First-principles data

A Zn atom (bonded to 4 O at 1.93 to 2.03 Å; 2.7 Å from the defect's centre; 0.3 Å into the amorphous HfO2 from the interface) at an O vacancy (charge +2; 2.0 Å into the amorphous InGaZn4O7 from the interface) in a stack of amorphous InGaZn4O7 with an amorphous HfO2 overlayer was studied in HSE06 ΔSCF (remark: atoms' shifts narrowly missed their lab check; one small model of the interface; includes a wider rearrangement of the stack; atoms move off their sites; includes this model's interface dipole), where its E_B − ⟨E_B⟩ for Zn 2p (average taken inside the amorphous InGaZn4O7 without the defect) equals 0.30 eV.
CHCCHCO on Rh(100) was studied in rev-vdW-DF2 (remark: this method missed its lab check), where its adsorption energy E_ads (negative = bound) equals -4.52 eV and its formation energy relative to CH4(g), H2O(g) and H2(g) equals 4.06 eV.
Within ωB97M-V/SMD//B3LYP-D4 with 12 explicit outer waters, aqueous [In(C3H4N2)3(H2O)3]³⁺ (octahedral, singlet, ligand bound by 3 ring N, protonated at ring N ×3; ligand, in any protonation state: imidazole) is found to have a combined IAO charge of all outer-sphere H2O molecules of 0.66 e.
Within r²SCAN+rVV10, a surface Si atom (bonded to Si and 4 Ti, and to Zr of the adsorbate; level with the adsorbate-free surface's top heavy atom; one of 2 alike) beside reacted ZrCp(NMe2)3 (split into C9H17N2Zr (on Si and Ti) and C2H6N (on Ti)) on bare, unpassivated (001) surface of the C54 polymorph of TiSi2 (coverage 0.64 × 10¹⁴ cm⁻²) (remark: the thin slab distorts; the surface is metastable, as it has a lower form; other products may be lower) is found to have a d_Si-Si of 2.53 Å, a minimum bond distance r_min(Si–Ti) of 2.60 Å, a largest bond length d(Si–Ti) of 2.89 Å and a surface–adsorbate Si–Zr bond length of 2.87 Å.
Within r2SCAN, the recoil ejection of HfCl3 from the surface of monoclinic HfO2(-111), starting from the bare surface, with 2 Cl put in place of O at 5.3 per nm² (whole HfCl3 group kicked along the outward surface normal, 3 Hf–Cl bonds to the surface, group's Hf atom 1.59 Å below the topmost atom, 1.31 nm² cell, 0 K) is found to have a mean length of its Hf-Cl bonds to the surface before the kick of 2.65 Å, a mean hafnium-chlorine bond length within the group before the kick of 2.32 Å, a Σq_Bader of the group before the kick of 0.62 e, a pre-kick Bader charge of the kicked Hf of 2.37 e and an average net atomic charge (Bader) per Cl atom bonded to it before the recoil is applied of -0.67 e.
Ru substituting for Si at the (112)[1-10] symmetric tilt grain boundary in C11b WSi2 (one solute atom per 0.82 nm²) was studied in RPBE (remark: not checked against measurements), where its Rice-Wang strengthening energy per solute atom (positive = strengthening, negative = embrittling), solute in its most stable site on either fracture surface equals -0.03 eV.
SiH2I2* dissociating into SiHI2* and H* on Ru/Si-terminated RuSi (CsCl type) (110) precovered with 3.1 PF3 per square nanometre (surface cell area 0.97 nm²) was studied in harmonic transition-state theory on RPBE//rev-vdW-DF2 (remark: it may split as it lands; the reactant is unbound in this method, so this means little), where its log10 k_fwd (s⁻¹) at 200 °C equals 12.0, its log10 k_fwd (s⁻¹) at 300 °C equals 12.2 and its log10 k_fwd (s⁻¹) at 400 °C equals 12.3.
gallia (0001) (space group R-3c, #167) (corundum structure, 17.9 Å thick slab, relaxed (1×1) surface cell, cleaved between planes 0.60 Å apart, Ga-terminated on both sides, topmost Ga atom) was studied in r2SCAN, where its outward relaxation relative to the bulk-terminated position equals -0.70 Å, its magnitude of the lateral shift from the unrelaxed bulk position equals 0.00 Å, its Bader charge equals 1.84 e and its d_min(Ga-O) equals 1.776 Å.